Computed values

| crystal | symmetry | method | atomic volume [Å³ per atom] |
|---|---|---|---|
| trigonal Zr<sub>3</sub>S<sub>4</sub>Se<sub>2</sub> | P3m1 | r2SCAN+rVV10 | 23.8 |